First-principles data

* amorphous SiO2 of low density, one HF molecule: rev-vdW-DF2 on r2SCAN+rVV10 geometries (remark: not checked against measurements; the glass is a bond-switching model; in some cells one of the path's saddles is unconfirmed, so the barrier may be too low, or a lower path may be missing) energy barrier for permeation from the gas phase to the highest saddle point on the most favourable path through the glass, median across 5 simulation cells -0.17 eV, median migration energy E_m of 5 model cells (deepest site to the peak of the lowest-barrier path across the glass) 0.27 eV